Calculated properties

double perovskite Ba2CuWO6 | DFT-PBE | enthalpy of formation: -2.23 eV/atom
Sr2Ca2Ni3C5 (C2/m) | DFT-r2SCAN | enthalpy of formation: -0.24 eV/atom
Co3Si (P6_3/mmc) | DFT-PBEsol | enthalpy of formation: -0.35 eV/atom
TbPt2B (P6_222) | DFT-PBE | enthalpy of formation: -1.00 eV/atom
BaI2 (Pnma) | r2SCAN+rVV10 | enthalpy of formation: -2.06 eV/atom; vs expt.: formation enthalpy -605 kJ/mol, or -2.09 eV/atom (PbCl2 type)
CaLaNi10 (P-4m2) | DFT-r2SCAN | enthalpy of formation: 0.02 eV/atom
LiBi (P4/mmm), no spin | DFT-r2SCAN | enthalpy of formation: -0.41 eV/atom
CoO2 (Pa-3) | r2SCAN+U | enthalpy of formation: -0.82 eV/atom
CsIr2GeSi (I4mm) | DFT-r2SCAN | enthalpy of formation: -0.41 eV/atom
KCrSnS4 (P2_1/m) | r2SCAN+rVV10 | enthalpy of formation: -1.03 eV/atom
Ni5CuGa2Al2 (R-3m) | DFT-r2SCAN | enthalpy of formation: -0.43 eV/atom
KNaZn2P2 (P-3m1) | DFT-HSE06 | enthalpy of formation: -0.51 eV/atom